First-principles data

* ZnAsP in Cm: PBEsol mean distance from the Zn site to its 12 nearest neighbours 3.026 Å
* AuZn2 in C2/m: PBEsol mean distance from the Zn site to its 12 nearest neighbours 2.772 Å